First-principles data

- Sc3Ga2N5, (001) film, about 8 Å thick ({110} on the underlying cubic axes), with As for the outermost N: MVS density of states N(E) averaged over approximately E_F ± 0.2 eV 0.211 states/eV per atom
- CrMnSe4 in P2/m, sheet, 2 layers: r2SCAN+rVV10 density of states N(E) averaged over approximately E_F ± 0.2 eV 0.332 states/eV per atom, degree of spin polarisation around E_F 54.45 %, largest single-site spin moment (m_max) 3.313 Bohr magnetons
- TaCuGe (001) in Pnma, #62, 14.7 Å film: GGA-PBEsol density of states N(E) averaged over approximately E_F ± 0.2 eV 0.421 states/eV per atom
- Ir2PdGa3 in P4/mmm, (110) surface, 8.2 Å film: r2SCAN+D3(BJ)+SOC (remark: doubtful) density of states N(E) averaged over approximately E_F ± 0.2 eV 0.512 states/eV per atom
- NbV2Ga2, (001) film, about 10 Å thick ({110} on the underlying tetragonal axes), with W for the outermost V: HSE12s (remark: doubtful: the cells may be in different spin or electronic states, so their differences needn't come from the stated change) density of states N(E) averaged over approximately E_F ± 0.2 eV 0.725 states/eV per atom
- HfCoAl2 (001) in Cmcm, #63, 13.2 Å film: HSE density of states N(E) averaged over approximately E_F ± 0.2 eV 0.220 states/eV per atom
- CsRh2As2 in I4/mmm, (101) surface, 7.7 Å film: GGA-PBEsol density of states N(E) averaged over approximately E_F ± 0.2 eV 0.753 states/eV per atom
- HfPdAgIn (110) in F-43m, #216, 7.0 Å film: r2SCAN+rVV10 (remark: doubtful) density of states N(E) averaged over approximately E_F ± 0.2 eV 0.714 states/eV per atom
- ScCuB in Cmcm, (100) surface, 5.1 Å film: HSE (remark: doubtful) density of states N(E) averaged over approximately E_F ± 0.2 eV 0.438 states/eV per atom
- TaNi4Ga in C2/m, (100) surface, 8.5 Å film: r2SCAN+rVV10 density of states N(E) averaged over approximately E_F ± 0.2 eV 0.619 states/eV per atom
- Co2PtNi in I4/mmm, (100) surface, 5.4 Å film: HSE (remark: doubtful: the cells may be in different spin or electronic states, so their differences needn't come from the stated change) density of states N(E) averaged over approximately E_F ± 0.2 eV 0.317 states/eV per atom, degree of spin polarisation around E_F -30.25 %, largest single-site spin moment (m_max) 2.304 Bohr magnetons
- Y5RhPd4 (101) in P4/mmm, #123, 6.8 Å film: vdW-DF3-opt2 density of states N(E) averaged over approximately E_F ± 0.2 eV 0.683 states/eV per atom
- LuFe4Ge2 in P42/mnm, (100) surface, 10.5 Å film: HSE density of states N(E) averaged over approximately E_F ± 0.2 eV 0.406 states/eV per atom, degree of spin polarisation around E_F -16.89 %, largest single-site spin moment (m_max) 3.136 Bohr magnetons
- TiFe2Al in Fm-3m, (110) surface, 6.1 Å film: r²SCAN (remark: doubtful: the cells may be in different spin or electronic states, so their differences needn't come from the stated change) density of states N(E) averaged over approximately E_F ± 0.2 eV 0.803 states/eV per atom, degree of spin polarisation around E_F -38.99 %
- Ti2NbAl3 (010) in Cmmm, #65, 11.9 Å film: GGA-PBEsol density of states N(E) averaged over approximately E_F ± 0.2 eV 0.758 states/eV per atom
- NbMoS2Se2 in C2/m, sheet, 1 layer: HISS density of states N(E) averaged over approximately E_F ± 0.2 eV 0.294 states/eV per atom
- ZrAsS in Immm, #71: LDA density of states N(E) averaged over approximately E_F ± 0.2 eV 0.195 states/eV per atom
- YScSb in P4/nmm, #129: r²SCAN density of states N(E) averaged over approximately E_F ± 0.2 eV 0.811 states/eV per atom
- Ni3Cu2Ga in P-3m1, (11-20) surface, 7.9 Å film: r²SCAN density of states N(E) averaged over approximately E_F ± 0.2 eV 0.484 states/eV per atom
- HfZn8 in I4/mmm, #139: GGA-PBEsol density of states N(E) averaged over approximately E_F ± 0.2 eV 0.332 states/eV per atom, G_VRH 31.84 GPa, Young's modulus (Voigt–Reuss–Hill average) 86.57 GPa, elastic modulus C11 122.7 GPa, elastic modulus C12 110.5 GPa, elastic modulus C13 74.63 GPa
- TaNiGe (001) in Pnma, #62, 10.7 Å film: r2SCAN+rVV10 density of states N(E) averaged over approximately E_F ± 0.2 eV 0.675 states/eV per atom
- MgSc3Pd2, thin (110)-oriented layer, about 12 Å thick, with Cd for the outermost Mg: vdW-DF-C09 density of states N(E) averaged over approximately E_F ± 0.2 eV 0.881 states/eV per atom
- Ta2Ru (001) in I4/mmm, #139, 9.7 Å film: vdW-DF2 density of states N(E) averaged over approximately E_F ± 0.2 eV 1.383 states/eV per atom
- Sc6RhAs2 (10-10) in P-62m, #189, 6.3 Å film: GGA-PBEsol density of states N(E) averaged over approximately E_F ± 0.2 eV 1.139 states/eV per atom
- Sc5ZrN6 (010) in C2/m, #12, 14.3 Å film: LDA density of states N(E) averaged over approximately E_F ± 0.2 eV 0.151 states/eV per atom
- ScAg4 (110) in I4/m, #87, 13.8 Å film: r²SCAN density of states N(E) averaged over approximately E_F ± 0.2 eV 0.533 states/eV per atom
- Ti4TaRu in C2/m, #12: optB88-vdW density of states N(E) averaged over approximately E_F ± 0.2 eV 1.212 states/eV per atom
- BaCaPt in P4/nmm, #129: BEEF-vdW (remark: doubtful) density of states N(E) averaged over approximately E_F ± 0.2 eV 0.527 states/eV per atom
- PtNi2, (001) film, about 11 Å thick, with Cu for the outermost Ni: HSE (remark: doubtful: the cells may be in different spin or electronic states, so their differences needn't come from the stated change) density of states N(E) averaged over approximately E_F ± 0.2 eV 0.293 states/eV per atom, degree of spin polarisation around E_F -27.22 %, largest single-site spin moment (m_max) 1.261 Bohr magnetons
- Pd3In2Sb, thin (110)-oriented layer, about 12 Å thick (on the ordered crystal's own axes): rVV10 density of states N(E) averaged over approximately E_F ± 0.2 eV 0.485 states/eV per atom
- TaNbW2 in Fm-3m: WC density of states N(E) averaged over approximately E_F ± 0.2 eV 0.687 states/eV per atom, mean Fermi velocity ⟨v_F⟩ 7.142 10⁵ m/s
- Au4In in I4/m, #87: HSE density of states N(E) averaged over approximately E_F ± 0.2 eV 0.251 states/eV per atom